crystal, case, theory, remark, Gibbs energy rise at 25 °C (between the two points that set ωB97M-V's barrier) [kJ/mol]
aqueous cleavage of the Si-O bond of Si(OH)3-OH by water (helped by acetic acid), "3 further explicit waters, etchant at 1 mol/L, associative path", B3LYP-D4/C-PCM, this method missed its lab check, 69.6
acid-mediated (H₃O⁺) hydrolytic scission of the Si–O bond in aqueous Si(OH)₃-OAl(OH)₂(H₂O) (a molecular model of aluminum silicate), "3 further explicit waters, etchant at 1 mol/L, associative path", B3LYP-D4/C-PCM, "this method missed its lab check; the metal has fewer neighbors than in many solids, so may react far more easily than its film; the metal may hold too few waters; forms with a further bridge, which can be much lower, were left out", 65.9
aqueous Mo–N bond cleavage by H₂O₂ (O–O bond intact) in the MoO₂(OH)-NHMoO₂OH cluster model of an oxidized molybdenum nitride surface, "3 further explicit waters, etchant at 1 mol/L, a path on which the metal first binds the new group", B3LYP-D4/C-PCM, "this method missed its lab check; the metal has fewer neighbors than in many solids, so may react far more easily than its film; the metal may hold too few waters; ωB97M-V's barriers on metals are below measured ones; forms with a further bridge, which can be much lower, were left out", 6.4
the aqueous cleavage of the Si-O bond of Si(OSiH3)F2-OSiH3 (a cluster model of SiO2) by H3PO4, "no further explicit waters, etchant at 1 mol/L, associative path", B3LYP-D4/C-PCM, this method missed its lab check, 66.1
aqueous acid attack by H₃O⁺ on cluster-modeled SiO₂ (Si(OSiH₃)F₂-OSiH₃) with hydrolytic Si-O bond rupture, "no further explicit waters, etchant at 1 mol/L, associative path", B3LYP-D4/C-PCM, this method missed its lab check; with so few waters the barrier may be far off, 107.0
H₃PO₄-assisted hydrolysis of the Si–N bond in the SiBN cluster model Si(NH₂)₃-NHBH₂ in aqueous solution, "3 further explicit waters, etchant at 1 mol/L, associative path", B3LYP-D4/C-PCM, "this method missed its lab check; probably overstates the barrier, as another protonated group would leave first; ωB97M-V's Si-N barriers are far below those from measured etch rates", 97.6
"solution-phase Si-Si bond oxidation of SiF₃-SiH₂F (Si cluster model, oxidizer: H₂O₂, solvent: water)", "3 further explicit waters, etchant at 1 mol/L, multistep oxidation", B3LYP-D4/C-PCM, this method missed its lab check, 25.6
HF-induced splitting of WO₂(OH)-OWO₂OH (WO₃ model cluster) at its W–O bond under aqueous conditions, "3 further explicit waters, etchant at 1 mol/L, a path on which the metal first binds the new group", B3LYP-D4/C-PCM, "this method missed its lab check; the metal has fewer neighbors than in many solids, so may react far more easily than its film; the metal may hold too few waters; ωB97M-V's barriers on metals are below measured ones; forms with a further bridge, which can be much lower, were left out", 40.5